tetragonal ordered AlAs$_{0.5}$Sb$_{0.5}$ (P$\bar{4}$m2, No. 115); PET-MAD-S 1.6+D3(BJ) (machine-learned potential); bulk modulus 60 GPa
monoclinic PtTi$_6$ZrSi$_8$ (Pm, No. 6); PET-OMat-S (machine-learned potential); G$_{Hill}$ 65.27 GPa; Young's modulus (Voigt–Reuss–Hill average) 169.1 GPa; ν$_{VRH}$ 0.295; longitudinal acoustic velocity (polycrystalline average) 6.448 km/s; shear sound speed (polycrystalline) 3.477 km/s; Debye temperature (elastic) 465.0 K